Calculations on Ru2PtNi (space group Cmmm, orthorhombic) (ε_biax = +2.4% in the (100) plane, all other strains zero) with vdW-DF3-opt2 yield a DOS within ~0.2 eV of E_F of 1.624 states/eV per atom, an average Fermi velocity of 3.294 10⁵ m/s, a total energy per atom referenced to zero strain of 27.61 meV per atom and a mean biaxial stress (tension positive) of 13.24 GPa.

With r²SCAN, we obtain for CsAgS (space group P-6m2, hexagonal) a hole eff. mass (directional harmonic avg.) of 0.411 m_0.

With LDA, we obtain for epsilon-InSe an atomic volume of 27.9 Å³/atom.

Calculations on NaScOsH6 (space group F-43m, cubic) with PBEsol+D3(BJ) yield a computed direct gap E_g,dir of 2.880 eV.

Calculations on MgCd2ZnSO3 (space group Pm, monoclinic) with HSE yield a cell length a of 5.643 Å, a lattice parameter b of 3.592 Å, a cell length c of 6.242 Å, a density ρ of 5.178 g/cm3, an average nearest-neighbour interatomic distance of 2.078 Å and a cell angle beta (conventional cell) of 91.20 deg.

Calculations on Y2AlSi3 (space group Imm2, orthorhombic) with GGA-PBEsol (remark: without LO-TO splitting) yield a highest phonon wavenumber at q = 0 (without LO–TO splitting) of 479 cm-1.

Calculations on CdHg5Se2Te4 (space group C2, monoclinic) with PBE0 yield a computed E_g of 0.39 eV.

With GGA-PBEsol, we obtain for Ca3YLu2Rh6 (space group Cmmm) a DOS within ~0.4 eV of E_F of 0.381 states/eV per atom, a Hill-averaged shear modulus G_H of 42.51 GPa, a Hill Young's modulus E_H of 111.1 GPa, a highest Gamma-point phonon wavenumber of the calculated cell of 243.1 cm-1, a mixing enthalpy with respect to P4/mmm CaYRh2 and P4/mmm CaLuRh2 of 1.191 meV per atom and a Poisson's ratio ν_H in the Hill approximation of 0.307.

With GW (G₀W₀@r2SCAN), we obtain for NaLaIn2Cl6 (space group R3) a computed direct gap E_g,dir of 6.710 eV.

Calculations on CsTlBr2 (space group R-3m, rhombohedral) with PET-OMAD-S (machine-learned potential) (remark: without LO-TO splitting) yield a highest phonon wavenumber at q = 0 (without LO–TO splitting) of 88 cm-1.

Calculations on MnFe2Co3 (space group P4/mmm, tetragonal) with MACE-MPA-0 (machine-learned potential) yield a Hill-averaged shear modulus G_H of 101.6 GPa, a Hill Young's modulus E_H of 261.3 GPa, a single-crystal elastic constant C11 of 292.4 GPa, a single-crystal elastic constant C12 of 156.7 GPa, a single-crystal elastic constant C13 of 162.8 GPa and a single-crystal elastic constant C33 of 279.6 GPa.

With GGA-PBEsol, we obtain for ordered MgSe0.5Te0.5 (space group P3m1, trigonal) (under 1.5 GPa pressure) (remark: without LO-TO splitting) a highest phonon wavenumber at q = 0 (without LO–TO splitting) of 305 cm-1.

With GGA-PBEsol, we obtain for Mg4Sc3Ag (space group Im-3m) a DOS within ~0.4 eV of E_F of 0.896 states/eV per atom, a Hill-averaged shear modulus G_H of 28.59 GPa, a Hill Young's modulus E_H of 72.66 GPa, a highest Gamma-point phonon wavenumber of the calculated cell of 281.5 cm-1 and a Poisson's ratio ν_H in the Hill approximation of 0.271.

With GGA-PBEsol, we obtain for IrNiCu (space group I4mm, tetragonal) (lattice parameters set to CoNiCu values) (remark: without LO-TO splitting) a highest phonon wavenumber at q = 0 (without LO–TO splitting) of 333 cm-1.

With PET-OMAD-S (machine-learned potential), we obtain for Ca3MgC8 (space group Immm, orthorhombic) an atomic volume of 15.8 Å³/atom.

With GGA-PBEsol, we obtain for MoN2 (space group P6422) (remark: doubtful: two programs disagree under PBEsol) a relative permittivity ε_r (electronic contribution, averaged over directions) of 16.02 and a polarization-averaged long-wavelength refractive index of 4.003.